Sr2Lu2Cu2Se3S3 (space group Cm) by OFR2 (remark: doubtful: it includes the strain energy of another functional's geometry) → SrLuCuSe3–SrLuCuS3 mixing energy (Cmcm endmembers as reference) 3.435 meV atom⁻¹